With DFT (PBEsol), we obtain for Hf2O9Sr3Zr in P4/mmm a ρ_calc of 6.798 g/cc, an average nearest-neighbor distance of 2.225 Å, a unit-cell parameter a of 4.114 Å, a lattice parameter c of 12.34 Å and a mean Sr-site bond distance (CN = 12) of 2.909 Å.
With DFT (PBE), we obtain for Hf3O8Zr in Pmm2 (ε_biax = +1.6% in the (001) plane) a volume per atom of 11.6 Å³ per atom.
With DFT (PBEsol), we obtain for hexagonal close-packed aluminum a unit-cell parameter a of 2.840 Å, a lattice parameter c of 4.672 Å, a ρ_calc of 2.746 g/cc, an average nearest-neighbor distance of 2.840 Å and a minimum Al–neighbor distance d_min of 2.840 Å. Measurements on Al (cubic, Fm-3m) find a density of 2.7 g/cm³ (293 K).
Calculations on zincblende gallium phosphide in F-43m with revPBE yield a reciprocal of the direction-averaged inverse hole effective mass of 0.198 m₀. Experimentally, GaP (F-43m) has a hole mass of 0.67 m_e (sphalerite).
With Stillinger-Weber (force field), we obtain for Cd7S3Se2Te2 in Imm2 (ε_biax = -1% in the (010) plane) a volume per atom of 27.7 Å³ per atom.
Calculations on Mg2Pd in P6_222 (constrained to the Mg2Ni lattice) with PW91 yield a density of states within about 0.4 eV of the Fermi energy of 0.347 states/eV per atom.
Calculations on Mo3N4W in C2/m with PET-OMat-S (machine-learned potential) yield a volume per atom of 10.1 Å³ per atom.
Calculations on MoO4Ta in P2_1/c with LAK yield a calculated band gap of 0.00 eV.
With DFT (PBEsol), we obtain for LiMn2O3 in C2/c (remark: not the ground state) a density of states within about 0.4 eV of the Fermi energy of 0.356 states/eV per atom, a DOS spin polarization near EF of -20.09 % and a maximum local spin moment of 3.632 μB.
Calculations on ErS (erbium monosulfide) in Fm-3m with SevenNet-l3i5 (machine-learned potential) (remark: not the ground state) yield a polycrystalline longitudinal sound velocity of 4.246 km s⁻¹, a transverse elastic wave velocity in the polycrystal of 2.031 km s⁻¹ and a ΘD (elastic) of 248.8 K.
With r2SCAN meta-GGA, we obtain for Cd2SSe in P3m1 (-1.2% biaxial strain in the (0001) plane) a calculated lowest direct bandgap of 1.086 eV.
Calculations on AgAl2Cu3Ti2 in Pm with DFT-LDA (remark: doubtful: it includes the strain energy of another functional's geometry) yield a formation energy of -0.13 eV/atom.
With DFT (PBEsol), we obtain for MoNbTaW5 in R3m a volume per atom of 16.0 Å³ per atom.
Calculations on Al5GaP6 in Cm (ε_biax = +2% in the (100) plane) with DFT (PBEsol) yield a reciprocal of the direction-averaged inverse hole effective mass of 0.319 m₀, a ΔE vs. the undeformed cell of 6.189 meV/atom and a mean in-plane stress σ∥ (positive = tensile) of 2.407 GPa.
Calculations on Mg2O5Sn3 in Imm2 with DFT (PBEsol) yield a ρ_calc of 4.962 g/cc, an average nearest-neighbor distance of 1.998 Å, a unit-cell parameter a of 3.250 Å, a unit cell dimension b of 18.82 Å, a lattice parameter c of 5.305 Å and a mean Sn-site bond distance (CN = 4) of 2.458 Å.
Calculations on monoclinic calcium carbide-III with HSE06@PBE yield a calculated band gap of 3.60 eV.
Calculations on AlCuO6Ti2 in R3 with DFT (PBE) yield a shear modulus (VRH average) of 74.82 GPa, a VRH-averaged elastic modulus E of 197.9 GPa, an elastic stiffness c11 of 326.1 GPa, an elastic stiffness c12 of 170.8 GPa and an elastic stiffness c13 of 105.2 GPa.
Calculations on LaLiMo2O8 in I-4 with LAK (remark: doubtful) yield a reciprocal of the direction-averaged inverse hole effective mass of 2.264 m₀.
With DFT (PBEsol), we obtain for CdMg4O6Sn in P-3m1 a formation energy of -2.14 eV/atom.
Calculations on W3Mo in Pm-3m with DFT (PBEsol) yield a density of states within about 0.2 eV of the Fermi energy of 1.212 states/eV per atom and a mean magnitude of the group velocity on the Fermi surface of 4.050 10⁵ m/s.
With SevenNet-0+D3(BJ) (machine-learned potential), we obtain for Mo2SSeTe2 in P3m1 (ε_biax = -0.75% in the (0001) plane) a volume per atom of 21.3 Å³ per atom.
Calculations on wurtzite GaAs in P63mc with DFT-LDA yield a bulk modulus K of 74 GPa. When GaAs (F-43m) is measured, the bulk modulus is 74.9 GPa (300 K).
Calculations on a 2D form of MoSSe (under an in-plane biaxial strain of +2%) with DFT-LDA (remark: doubtful) yield a CBM depth below vacuum of 4.28 eV.
With DFT-LDA, we obtain for zincblende tungsten carbide a density of states within about 0.2 eV of the Fermi energy of 0.478 states/eV per atom and a mean magnitude of the group velocity on the Fermi surface of 4.751 10⁵ m/s.